With CCSD(T)//ωB97X-D3(BJ), we obtain for the reaction of WF6 with SiHCl3 to form W(SiCl3)F5 and HF in the gas phase (remark: not checked against measurements) an enthalpy change from reactants to products at 298 K of 164.9 kJ/mol.
Calculations on the gas-phase reaction RuCpEt(CO)2 → RuCpH(CO)2 + C2H4 with CCSD(T)//PBE0-D3(BJ) (remark: not checked against measurements) yield a reaction enthalpy change, ΔH_rxn (298 K) of 61.9 kJ/mol.